crystal & case & theory & remark & result \\
\hline
Zr substituting for Cu at the (211) twin boundary in θ-CuAl$_2$ & substituting on the most compressed Cu site, one solute atom per 0.74 nm² & r2SCAN & not checked against measurements; a lower, rearranged form isn't counted; the solute relaxes over 1 Å off that site & segregation energy from substitutional solution in the CuAl$_2$ bulk (negative when the solute is bound) -1.16 eV \\
Si substituting for Cu at the coincidence interface of Al-terminated θ-CuAl$_2$(001) with Ta-terminated WC-type TaN(0001) & one solute atom per 1.08 nm², matched at 3:15 surface cells, rotated by 15°, TaN strained by 0.1% and -3.7% & RPBE & not checked against measurements; an idealized interface, with no sites tried inside the TaN & energy change on moving the solute from a substitutional site in bulk CuAl$_2$ to the most stable segregation site -0.33 eV \\